Simulation summary

a vacancy of O at the 180° domain wall on (010) in polar orthorhombic (Pca21) HfO2 (with the tetragonal pattern reversed and the polar layers in register, which is locally Pbca, charge +1, defect at (0.25, 0.75, 0.25) of the non-polar parent's cell, 3-fold O site, one defect per 53 Å² of wall, wall moving with oxygen crossing the cation plane) was studied in PBEsol on r2SCAN+rVV10 geometries (remark: not checked against measurements; uncorrected for its images' field, which can attract the wall), where its domain-wall step barrier through the defect, easier direction equals 0.771 eV, its harder-direction activation barrier for a domain-wall step across the defect equals 0.861 eV, its overall DW propagation barrier across the defect site (easier direction) equals 0.942 eV and its overall barrier to wall passage through the defect, higher-barrier direction equals 0.943 eV. (Sc_Al, O_N) defect pair at the 180° domain wall parallel to (10-10) in hexagonal wurtzite AlN (zigzag IDB*, defect charge +1 e, positions (0.333, 0.667, 0) and (0.667, 0.333, 0) in fractions of the non-polar parent unit cell, 1 defect/93 Å² of domain wall, wall constrained to stay flat while moving) was studied in r2SCAN on r2SCAN+rVV10 geometries (remark: not checked against measurements; uncorrected for its images' field, which can attract the wall), where its domain-wall step barrier through the defect, easier direction equals 2.495 eV, its harder-direction activation barrier for a domain-wall step across the defect equals 2.514 eV, its overall DW propagation barrier across the defect site (easier direction) equals 3.226 eV and its overall barrier to wall passage through the defect, higher-barrier direction equals 3.283 eV. Within r2SCAN+rVV10, La in place of Hf at the 180° domain wall on (010) in polar orthorhombic (Pca21) Hf0.5Zr0.5O2 (with the tetragonal pattern kept and the polar layers in register, cations ordered in planes that alternate along c, at -2% biaxial strain across the polar axis, charge -1, defect at (0, 0, 0) of the non-polar parent's cell, one defect per 53 Å² of wall, wall moving with oxygen staying in its cation tetrahedron) (remark: not checked against measurements; the periodic cell distorts the wall's potential step; a lower state, in which the wall leaves or distant rows reverse, isn't counted; corrected for a drift in the clean cell's energy; uncorrected for its images' field, which can attract the wall) is found to have a domain-wall step barrier through the defect, easier direction of 0.205 eV and a harder-direction activation barrier for a domain-wall step across the defect of 0.240 eV. Within PBEsol on r2SCAN+rVV10 geometries, V_O at a (100) 180° domain wall in tetragonal PbTiO3 (film lattice parameters a and b pinned to SrTiO3, defect charge +2, on site (0.5, 0.5, 0) of the non-polar prototype cell, one defect in every 145 Å² of wall plane, wall held planar throughout its motion) (remark: not checked against measurements; uncorrected for its images' field, which can attract the wall) is found to have a domain-wall step barrier through the defect, easier direction of 0.477 eV, a harder-direction activation barrier for a domain-wall step across the defect of 0.477 eV, an overall DW propagation barrier across the defect site (easier direction) of 1.051 eV and an overall barrier to wall passage through the defect, higher-barrier direction of 1.052 eV. bismuth substituting for lead at the 180-degree domain wall on (100) in tetragonal PbTiO3 (film lattice parameters a and b pinned to SrTiO3, defect charge +1, on site (0, 0, 0) of the non-polar prototype cell, one defect in every 65 Å² of wall plane, wall held planar throughout its motion) was studied in r2SCAN on r2SCAN+rVV10 geometries (remark: not checked against measurements; uncorrected for its images' field, which can attract the wall), where its domain-wall step barrier through the defect, easier direction equals 0.216 eV and its harder-direction activation barrier for a domain-wall step across the defect equals 0.482 eV. Within r2SCAN on r2SCAN+rVV10 geometries, N in place of O at the 180° domain wall on (100) in polar orthorhombic (Pca21) Hf0.5Zr0.5O2 (with the tetragonal pattern reversed and the polar layers in register, cations ordered in planes that alternate along c, charge -1, defect at (0.25, 0.25, 0.25) of the non-polar parent's cell, 4-fold O site, one defect per 51 Å² of wall, wall moving with oxygen crossing the cation plane) (remark: not checked against measurements; a lower state, in which the wall leaves or distant rows reverse, isn't counted; uncorrected for its images' field, which can attract the wall) is found to have a domain-wall step barrier through the defect, easier direction of 0.024 eV and a harder-direction activation barrier for a domain-wall step across the defect of 0.164 eV. O in place of N at the 180° domain wall on (21-30) in wurtzite AlN (an IDB* with a kink every 2½ cells, whose step moves those kinks, at +4% biaxial strain across the polar axis, charge +1, one defect per 83 Å² of wall) was studied in r2SCAN on r2SCAN+rVV10 geometries (remark: not checked against measurements; uncorrected for its images' field, which can attract the wall), where its domain-wall step barrier through the defect, easier direction equals 0.546 eV, its harder-direction activation barrier for a domain-wall step across the defect equals 0.546 eV, its overall DW propagation barrier across the defect site (easier direction) equals 0.779 eV and its overall barrier to wall passage through the defect, higher-barrier direction equals 0.824 eV. substitutional yttrium at the Hf site in the 180° polarization domain wall lying on (110) in Pca2_1 Hf0.5Zr0.5O2 (with the tetragonal pattern reversed and the polar layers in register, cations ordered in planes that alternate along c, charge -1, defect at (0.5, 0.5, 0) of the non-polar parent's cell, one defect per 74 Å² of wall, wall moving with oxygen crossing the cation plane) was studied in r2SCAN+rVV10 (remark: not checked against measurements; depends on the cell's width; uncorrected for its images' field, which can attract the wall), where its domain-wall step barrier through the defect, easier direction equals 0.183 eV, its harder-direction activation barrier for a domain-wall step across the defect equals 0.355 eV, its overall DW propagation barrier across the defect site (easier direction) equals 0.377 eV and its overall barrier to wall passage through the defect, higher-barrier direction equals 0.384 eV. substitutional zirconium at the Hf site in the 180° polarization domain wall lying on (100) in Pca2_1 Hf0.5Zr0.5O2 (with the tetragonal pattern reversed and the polar layers in register, cations ordered in planes that alternate along c, charge 0, defect at (0, 0, 0) of the non-polar parent's cell, one defect per 51 Å² of wall, wall moving with oxygen crossing the cation plane) was studied in PBEsol on r2SCAN+rVV10 geometries (remark: not checked against measurements), where its domain-wall step barrier through the defect, easier direction equals 0.072 eV, its harder-direction activation barrier for a domain-wall step across the defect equals 0.088 eV, its overall DW propagation barrier across the defect site (easier direction) equals 0.143 eV, its overall barrier to wall passage through the defect, higher-barrier direction equals 0.148 eV and its energy barrier for moving the defect-free domain wall over the same wall area equals 0.116 eV. Within LDA on r2SCAN+rVV10 geometries, Nb in place of Li at the 180° domain wall on (11-20) in R3c LiTaO3 (the Y wall, charge +4, defect at (0.25, 0.25, 0.25) of the non-polar parent's rhombohedral cell, one defect per 81 Å² of wall) (remark: not checked against measurements; the periodic cell distorts the wall's potential step; uncorrected for its images' field, which can attract the wall) is found to have a domain-wall step barrier through the defect, easier direction of 0.928 eV, a harder-direction activation barrier for a domain-wall step across the defect of 0.957 eV, an overall DW propagation barrier across the defect site (easier direction) of 0.958 eV and an overall barrier to wall passage through the defect, higher-barrier direction of 0.994 eV. Within PBEsol on r2SCAN+rVV10 geometries, Ga in place of Zn at the 180° domain wall on (10-10) in wurtzite ZnO (the zigzag inversion boundary IDB*, charge +1, one defect per 101 Å² of wall, wall moving held flat) (remark: not checked against measurements; uncorrected for its images' field, which can attract the wall) is found to have a domain-wall step barrier through the defect, easier direction of 1.336 eV, a harder-direction activation barrier for a domain-wall step across the defect of 1.463 eV, an overall DW propagation barrier across the defect site (easier direction) of 1.547 eV and an overall barrier to wall passage through the defect, higher-barrier direction of 1.560 eV. Within PBEsol on r2SCAN+rVV10 geometries, germanium substituting for gallium at the 180-degree domain wall on (10-10) in wurtzite GaN (zigzag IDB*, defect charge +1 e, 1 defect/99 Å² of domain wall, wall constrained to stay flat while moving) (remark: not checked against measurements; uncorrected for its images' field, which can attract the wall) is found to have a domain-wall step barrier through the defect, easier direction of 3.372 eV, a harder-direction activation barrier for a domain-wall step across the defect of 3.504 eV, an overall DW propagation barrier across the defect site (easier direction) of 3.435 eV and an overall barrier to wall passage through the defect, higher-barrier direction of 3.504 eV. Within LDA on r2SCAN+rVV10 geometries, substitutional nitrogen at the O site in the 180° polarization domain wall lying on (010) in Pca2_1 HfO2 (with the tetragonal pattern reversed and the polar layers in register, which is locally Pbca, charge -1, defect at (0.25, 0.25, 0.25) of the non-polar parent's cell, 4-fold O site, one defect per 53 Å² of wall, wall moving with oxygen staying in its cation tetrahedron) (remark: not checked against measurements; uncorrected for its images' field, which can attract the wall) is found to have a domain-wall step barrier through the defect, easier direction of 2.161 eV, a harder-direction activation barrier for a domain-wall step across the defect of 2.175 eV, an overall DW propagation barrier across the defect site (easier direction) of 2.170 eV and an overall barrier to wall passage through the defect, higher-barrier direction of 2.175 eV. substitutional strontium at the Hf site in the 180° polarization domain wall lying on (010) in Pca2_1 HfO2 (DW type: locally Pbca with tetragonal pattern inverted and no polar-layer offset, charge: -2, defect position in nonpolar parent cell: (0, 0, 0), DW area per defect: 53 Å², DW motion: O through the cation plane) was studied in r2SCAN+rVV10 (remark: not checked against measurements; uncorrected for its images' field, which can attract the wall), where its domain-wall step barrier through the defect, easier direction equals 0.821 eV, its harder-direction activation barrier for a domain-wall step across the defect equals 0.919 eV, its overall DW propagation barrier across the defect site (easier direction) equals 0.985 eV and its overall barrier to wall passage through the defect, higher-barrier direction equals 1.090 eV. La in place of Zr at the 180° domain wall on (010) in polar orthorhombic (Pca21) ZrO2 (with the tetragonal pattern kept and the polar layers in register, charge -1, defect at (0, 0, 0) of the non-polar parent's cell, one defect per 54 Å² of wall, wall moving with oxygen staying in its cation tetrahedron) was studied in r2SCAN+rVV10 (remark: not checked against measurements; the wall slides freely from some places; uncorrected for its images' field, which can attract the wall), where its domain-wall step barrier through the defect, easier direction equals 0.156 eV, its harder-direction activation barrier for a domain-wall step across the defect equals 0.161 eV, its overall DW propagation barrier across the defect site (easier direction) equals 0.306 eV and its overall barrier to wall passage through the defect, higher-barrier direction equals 0.397 eV. Within r2SCAN+rVV10, La_Hf–V_O complex at the 180° (010) domain wall in orthorhombic Pca2_1 HfO2 (wall: locally Pbca with tetragonal pattern reversed and polar layers in register, charge: +1, defect positions: (0, 0, 0) and (0.25, -0.25, -0.25) in nonpolar parent cell, site: O (CN 3), wall area per complex: 53 Å², wall motion: O crosses cation plane) (remark: not checked against measurements; the defect partly reverses its neighbours; the defect changes its form as the wall passes; a layer can be half reversed, so the wall's places are only nominal; the defect's form is only metastable; a lower path may be missing; a lower form on the path isn't counted; a well on the path isn't counted; uncorrected for its images' field, which can attract the wall) is found to have a domain-wall step barrier through the defect, easier direction of 1.029 eV and a harder-direction activation barrier for a domain-wall step across the defect of 1.270 eV.